crystal & case & functional & remark & NQCC C_Q for ¹⁷O [MHz] \\
\hline
amorphous InGaZnO4 (cooled at 270 K/ps) & O atom (bonded to 3 In and 1 Zn; to 2 In, 1 Ga and 1 Zn without the defect; 2.38 Å from the defect) at an O vacancy holding two H (charge +2; as one H on metal and a hydroxyl; the missing O was bonded to 3 Zn; nearest metals Zn at 1.8 Å, Zn at 2.2 Å, Zn at 2.5 Å, Zn at 3.2 Å and In at 3.7 Å) & HSE06 on r2SCAN geometries & such values missed their lab check; a learned potential made the glass & 4.10 \\